First-principles data

Crystal	Symmetry	Case	Theory	Computed smallest direct gap [eV]	measured
zinc-blende ZnS	-	-	HSE	3.392	band gap = 3.67 eV (cubic, 298 K)
monoclinic TaNbO5	Pm	pressurized to 8 GPa	GW (G₀W₀@PBE)	4.634	-
trigonal PbSiN2	P3m1	-	PBE0@PBE	2.507	-
cubic AlSb	F-43m	-	HSE06+D3(BJ)-ATM+SOC	2.088	smallest direct gap = 2.2 eV (Gamma-point gap)
rhombohedral In3AlO6	R3	under biaxial strain of +1.2% in the (10-10) plane	PBE0@PBE	3.736	-
scheelite-type ZrSiO4	-	-	GGA-PBE	4.376	-
monoclinic InSbOF5	C2/m	-	GGA-PBEsol	1.053	-
trigonal Al3P2As	P3m1	+6.75% shear, axes [1-100] and [11-20]	GW (G₀W₀@LDA)	2.592	-
CaMgNH	I41md	-0.75% biaxial strain in the (100) plane	LDA	1.499	-
Ti2Si3C5	P3m1	at 20 GPa	GGA-PBEsol	1.076	-
MoSeTe	-	two-dimensional crystal	HSE	1.762	-
orthorhombic GeSnO3	Amm2	-	GW (G₀W₀@LDA)	3.638	-
WSe2	-	two-dimensional crystal, at the lattice parameters of WS2	HSE	2.683	-
monoclinic ZrPtS4	P2/m	under biaxial strain of -1.6% in the (100) plane	PBE+D3(BJ)	0.781	-
monoclinic Ge3Si3N8	C2	-	HSE06@PBE	4.651	-
monoclinic Cd3ZnSe4	P21	+0.5% axial strain in the [001] direction	HSE06@PBE	1.554	-